DFT results

- an O vacancy holding two H in amorphous InGaZnO4 of low density (5.53 g/cm³), Fermi level at the conduction band minimum, against ½O2 and ½H2: HISS (remark: a learned potential made the glass; not checked against measurements) SD of E_form over sites (charge state +2) 0.47 eV, SD of E_form over sites (charge state 0) 0.44 eV